Computed values

r²SCAN+rVV10 gives Ba2OClF [P3m1] an electron effective mass of 0.46 m_0.
r²SCAN gives RuOF [P42/m] an elastic constant C16 of -4.6 GPa.
r²SCAN gives Ta2Co3Si [P63/mmc] an orbital-resolved DOS at EF for Ta 5d (eV⁻¹ per Ta atom) of 1.05, an orbital-resolved DOS at EF for Co 3d (eV⁻¹ per Co atom) of 0.91 and an orbital-resolved DOS at EF for Si 3p (eV⁻¹ per Si atom) of 0.16.
r²SCAN predicts that Zr4IrGa [P4/mcc] has a net magnetic moment μ of 0.0 μB/atom.